First-principles data

Q: What does r²SCAN give for the (11-20) face of HfPt2O6 (P-31m, #162) (10.4 Å slab)?
A: The E_vac − E_CBM is 6.02 eV.

Task: estimate the r²SCAN+SOC result for Sc4WRu5 (P4/mmm, #123).
Answer: calculated band gap Eg 0.00 eV

Q: What does SG4 give for Rb2AgBiCl6 (I4/m, #87)?
A: The hole effective mass (harmonic mean over directions) is 0.565 mₑ.

Task: estimate the HSE result for the (010) face of Ru2AgCu3 (Amm2, #38) (7.5 Å slab).
Answer: work function Φ 4.45 eV

Q: What does r²SCAN give for Al2B4PAs5 (Cm, #8)?
A: The cell parameter a is 13.06 angstrom, the cell parameter along the b axis is 3.533 angstrom and the length of lattice vector c is 8.729 angstrom.

Task: estimate the HSE result for the (110) surface of ZrPtPdIn (F-43m) (6.9 Å film) (remark: doubtful: it includes the strain energy of another functional's geometry).
Answer: surface formation energy 1.41 J/m²

Q: What does GGA-PBEsol give for silver on the indium site (Ag_In) in YInO3 (Pnma, #62) (1/8 substitution)?
A: The calculated E_gap (HOMO-LUMO) is 0.654 eV.

Q: What does GGA-PBEsol give for Mn5Si (P-62m, #189) (remark: without LO-TO splitting)?
A: The highest Γ-point phonon frequency is 416 cm^-1.

Task: estimate the MS0 result for Zr substituting for La in La2Pd3AuAs4 (C222) (1 in 6).
Answer: mean density of states in a window of roughly ±0.4 eV centred on EF 0.343 states/eV per atom

Q: What does r²SCAN+SOC give for sodium on the gallium site (Na_Ga) (site 2 of 2) in hexagonal Ga2S3 (P61, #169) (1/12 substitution)?
A: The substitution energy E_sub is 0.64 eV.

Q: What does HSE give for a (10-10) film of Sr2Cu3Al6 (about 13 Å thick (on the ordered crystal's own axes), with Ni for the outermost Cu)?
A: The calculated band gap Eg is 0.00 eV.

Q: What does GGA-PBEsol give for the (11-20) face of Co2Pd3Ni2 (R3m, #160) (3.9 Å slab)?
A: The magnetization M is 0.94 Bohr magnetons per atom.

Q: What does HSE give for the (001) face of Ir2Ni (Immm, #71) (11.7 Å slab)?
A: The mean density of states in a window of roughly ±0.2 eV centred on EF is 0.792 states/eV per atom.

Task: estimate the optB88-vdW result for Mg5Y6Bi (Immm).
Answer: mean density of states in a window of roughly ±0.4 eV centred on EF 0.839 states/eV per atom

Q: What does SevenNet-l3i5 (machine-learned potential) give for NiCu2Al (P4/mmm, #123)?
A: The Voigt–Reuss–Hill shear modulus is 47.25 GPa, the E_VRH is 128.4 GPa, the elastic constant C11 is 179.2 GPa, the elastic constant C12 is 145.3 GPa, the elastic constant C13 is 128.3 GPa and the elastic constant C33 is 202.6 GPa.

Task: estimate the HSEsol+SOC result for the (11-20) surface of Cd2In2O5 (R3m) (3.5 Å film).
Answer: calculated smallest valence-to-conduction band gap at the same k-point 2.205 eV